{"formula": "Sc2TiN3", "sg": "P-3m1, No. 164", "case": "spin-orbit: if heavy", "xc": "r²SCAN", "r2SCAN logarithmically averaged phonon energy ħω_log, with the spin-orbit coupling correction if any [meV]": 39.9, "London magnetic penetration depth of the defect-free crystal (r2SCAN plus any SOC correction) [nm]": 53, "r2SCAN superconducting coherence length in the clean limit, including any spin-orbit correction [nm]": 1659, "λ⟨ω²⟩ (r2SCAN, with any SOC correction) [meV²]": 821}
{"formula": "CaZnGe2", "sg": "P-3m1, No. 164", "case": "spin-orbit: if heavy", "xc": "r²SCAN", "r2SCAN logarithmically averaged phonon energy ħω_log, with the spin-orbit coupling correction if any [meV]": 11.3, "London magnetic penetration depth of the defect-free crystal (r2SCAN plus any SOC correction) [nm]": 60, "r2SCAN superconducting coherence length in the clean limit, including any spin-orbit correction [nm]": 3487, "λ⟨ω²⟩ (r2SCAN, with any SOC correction) [meV²]": 94}
{"formula": "LaRhCd3", "sg": "Pnma", "case": "spin-orbit: if heavy", "xc": "r²SCAN", "r2SCAN logarithmically averaged phonon energy ħω_log, with the spin-orbit coupling correction if any [meV]": 6.5, "London magnetic penetration depth of the defect-free crystal (r2SCAN plus any SOC correction) [nm]": 74, "r2SCAN superconducting coherence length in the clean limit, including any spin-orbit correction [nm]": 274, "spread of the SC gap Δ(k) over the FS (r2SCAN, incl. any SOC correction) [%]": 39, "λ⟨ω²⟩ (r2SCAN, with any SOC correction) [meV²]": 55}
{"formula": "Sc2Ni3Be", "sg": "R-3m, No. 166", "case": "spin-orbit: if heavy", "xc": "r²SCAN", "r2SCAN logarithmically averaged phonon energy ħω_log, with the spin-orbit coupling correction if any [meV]": 20.4, "λ⟨ω²⟩ (r2SCAN, with any SOC correction) [meV²]": 228}
{"formula": "SrPd", "sg": "Pm-3m, No. 221", "case": "spin-orbit: if heavy", "xc": "r²SCAN", "r2SCAN logarithmically averaged phonon energy ħω_log, with the spin-orbit coupling correction if any [meV]": 7.8, "product λ⟨ω²⟩ of EPC constant and mean square phonon frequency [meV²]": 14.3}
{"formula": "KSrNb2O6", "sg": "P4/mmm, No. 123", "case": "spin-orbit: if heavy", "xc": "r²SCAN", "r2SCAN logarithmically averaged phonon energy ħω_log, with the spin-orbit coupling correction if any [meV]": 37.8, "λ⟨ω²⟩ (r2SCAN, with any SOC correction) [meV²]": 533}
{"formula": "LaIn3", "sg": "Pm-3m, No. 221", "case": "spin-orbit: if heavy", "xc": "r²SCAN", "r2SCAN logarithmically averaged phonon energy ħω_log, with the spin-orbit coupling correction if any [meV]": 9.5, "London magnetic penetration depth of the defect-free crystal (r2SCAN plus any SOC correction) [nm]": 42, "r2SCAN superconducting coherence length in the clean limit, including any spin-orbit correction [nm]": 505, "spread of the SC gap Δ(k) over the FS (r2SCAN, incl. any SOC correction) [%]": 30, "product λ⟨ω²⟩ of EPC constant and mean square phonon frequency [meV²]": 70.1}
{"formula": "ScTi4N5", "sg": "I4/m, No. 87", "case": "spin-orbit: if heavy", "xc": "r²SCAN", "r2SCAN logarithmically averaged phonon energy ħω_log, with the spin-orbit coupling correction if any [meV]": 34.3, "London magnetic penetration depth of the defect-free crystal (r2SCAN plus any SOC correction) [nm]": 41, "r2SCAN superconducting coherence length in the clean limit, including any spin-orbit correction [nm]": 49, "spread of the SC gap Δ(k) over the FS (r2SCAN, incl. any SOC correction) [%]": 39, "λ⟨ω²⟩ (r2SCAN, with any SOC correction) [meV²]": 1260}
{"formula": "Sc4BSe3", "sg": "R-3m, No. 166", "case": "spin-orbit: if heavy", "xc": "r²SCAN", "r2SCAN logarithmically averaged phonon energy ħω_log, with the spin-orbit coupling correction if any [meV]": 18.4, "λ⟨ω²⟩ (r2SCAN, with any SOC correction) [meV²]": 142}
{"formula": "ScNiCu", "sg": "Pnma, No. 62", "case": "spin-orbit: if heavy", "xc": "r²SCAN", "r2SCAN logarithmically averaged phonon energy ħω_log, with the spin-orbit coupling correction if any [meV]": 15.7, "λ⟨ω²⟩ (r2SCAN, with any SOC correction) [meV²]": 118}
{"formula": "ZrNb2C3", "sg": "P-3m1, No. 164", "case": "spin-orbit: if heavy", "xc": "r²SCAN", "r2SCAN logarithmically averaged phonon energy ħω_log, with the spin-orbit coupling correction if any [meV]": 29.0, "London magnetic penetration depth of the defect-free crystal (r2SCAN plus any SOC correction) [nm]": 48, "r2SCAN superconducting coherence length in the clean limit, including any spin-orbit correction [nm]": 66, "spread of the SC gap Δ(k) over the FS (r2SCAN, incl. any SOC correction) [%]": 20, "λ⟨ω²⟩ (r2SCAN, with any SOC correction) [meV²]": 1233}
{"formula": "SrLa2Ga6", "sg": "P6/mmm, No. 191", "case": "spin-orbit: if heavy", "xc": "r²SCAN", "r2SCAN logarithmically averaged phonon energy ħω_log, with the spin-orbit coupling correction if any [meV]": 11.0, "London magnetic penetration depth of the defect-free crystal (r2SCAN plus any SOC correction) [nm]": 78, "r2SCAN superconducting coherence length in the clean limit, including any spin-orbit correction [nm]": 1849, "λ⟨ω²⟩ (r2SCAN, with any SOC correction) [meV²]": 69}